DFT results

Q: What does r2SCAN+rVV10 give for wurtzite Zn0.67Mg0.33O containing 16.7 at.% strontium relative to total cations (stress-free, one quasi-random Zn24Mg16Sr8O48 cell, uniform polarization reversal through the layered hexagonal structure) (remark: not checked against measurements)?
A: The ferroelectric switching energy barrier is 64.5 meV per formula unit, the energy offset of the reversed-polarization state from the starting state, without dopant migration is -5.5 meV per formula unit and the P_s along c (ΔP/2) is 71.5 μC/cm2.

Q: What does r2SCAN+rVV10 give for wurtzite-structure AlN containing 12.5 at.% boron and 12.5 at.% lanthanum relative to total cations (stress-free, one quasi-random Al36B6La6N48 cell, uniform polarization reversal through the layered hexagonal structure) (remark: not checked against measurements)?
A: The ferroelectric switching energy barrier is 283.6 meV per formula unit, the energy offset of the reversed-polarization state from the starting state, without dopant migration is -26.6 meV per formula unit and the P_s along c (ΔP/2) is 128.7 μC/cm2.

Q: What does r2SCAN+rVV10 give for Pca2₁ HfO2 with 12.5% Tm on cation sites, compensated by vacancies on 3.12% of O sites (stress-free, one quasi-random Hf28Tm4O62 cell, uniform polarization reversal through the tetragonal structure) (remark: not checked against measurements)?
A: The ferroelectric switching energy barrier is 39.3 meV per formula unit, the energy offset of the reversed-polarization state from the starting state, without dopant migration is 33.6 meV per formula unit and the P_s along c (ΔP/2) is 38.6 μC/cm2.

Task: estimate the r2SCAN+rVV10 result for wurtzite Al0.75Sc0.25N with Ca on 2.08% of the cation sites and Si on 2.08% of the cation sites (stress-free, one quasi-random Al34Sc12SiCaN48 cell, uniform polarization reversal through the layered hexagonal structure) (remark: not checked against measurements).
Answer: ferroelectric switching energy barrier 131.5 meV per formula unit, energy offset of the reversed-polarization state from the starting state, without dopant migration 12.1 meV per formula unit and P_s along c (ΔP/2) 117.3 μC/cm2

Task: estimate the r2SCAN+rVV10 result for Pca2₁ Hf0.5Zr0.5O2 with 3.12% Ba on cation sites, compensated by vacancies on 1.56% of O sites ((111) film at -2% biaxial strain, one quasi-random Zr16Hf15BaO63 cell, uniform polarization reversal with the polar and spacer layers swapping roles) (remark: not checked against measurements).
Answer: ferroelectric switching energy barrier 55.3 meV per formula unit, energy offset of the reversed-polarization state from the starting state, without dopant migration 41.6 meV per formula unit, P_s along c (ΔP/2) 51.5 μC/cm2 and projection of the spontaneous electric polarisation onto the film normal 30.7 μC/cm2

Task: estimate the DFT-PBEsol result for polar orthorhombic (Pca21) Hf0.5Zr0.5O2 with Al on 12.5% of the cation sites and W on 6.25% of the cation sites (stress-free, one quasi-random Hf13Zr13Al4W2O64 cell, uniform polarization reversal with oxygen crossing the cation planes, through Pbcm) (remark: not checked against measurements).
Answer: ferroelectric switching energy barrier 153.9 meV per formula unit, energy offset of the reversed-polarization state from the starting state, without dopant migration 1.5 meV per formula unit and P_s along c (ΔP/2) 81.0 μC/cm2

Q: What does DFT-PBEsol give for polar orthorhombic (Pca21) Hf0.5Zr0.5O2 with Al on 3.12% of the cation sites and P on 3.12% of the cation sites (stress-free, one quasi-random Hf15Zr15AlPO64 cell, uniform polarization reversal through the tetragonal structure) (remark: not checked against measurements; the tetragonal structure is distorted)?
A: The ferroelectric switching energy barrier is 44.2 meV per formula unit, the energy offset of the reversed-polarization state from the starting state, without dopant migration is 15.4 meV per formula unit and the P_s along c (ΔP/2) is 45.6 μC/cm2.

Q: What does r2SCAN+rVV10 give for cation-codoped polar orthorhombic HfO2 containing Y (3.12% of cation sites) and P (3.12% of cation sites) (stress-free, one quasi-random Hf30YPO64 cell, uniform polarization reversal through the tetragonal structure) (remark: not checked against measurements; probably an upper bound)?
A: The ferroelectric switching energy barrier is 30.2 meV per formula unit.